When the Ti_Al-H_i complex in wurtzite AlN (#186) (charge -1, spin 1/2, about Cs symmetry, nucleus: N with 3 Al at 1.85 to 1.86 Å and 1 Ti at 2.13 Å, 2.13 Å from the atom with the most spin) is calculated with PBEsol on HSE06 geometries, the a_iso(¹⁴N) is -2.37 MHz, the ¹⁴N anisotropic hyperfine constant b (A∥ = a + 2b) is 0.97 MHz, the e²Qq/h (¹⁴N) is -0.49 MHz and the site spin magnetisation (Voronoi-cell integration) is 0.029 electrons.

We ran PBEsol on HSE06 geometries on the N_O-N_O complex in ordered Hf0.5Zr0.5O2 (#7) (polar orthorhombic phase, Hf and Zr in alternate (001) planes, charge -1, spin 1/2, on the O site with 2 Hf and 1 Zr at a mean 2.11 Å and the O site with 2 Hf and 2 Zr at a mean 2.19 Å, about C1 symmetry, nucleus: N with 2 Hf at 2.10 to 2.17 Å and 1 Zr at 2.21 Å, part of the defect and with the most spin) (remark: this charge is never the stable one) and found that its a_iso(¹⁴N) is 14.7 MHz, its ¹⁴N anisotropic hyperfine constant b (A∥ = a + 2b) is 31.3 MHz, its e²Qq/h (¹⁴N) is 5.28 MHz and its site spin magnetisation (Voronoi-cell integration) is 0.710 electrons.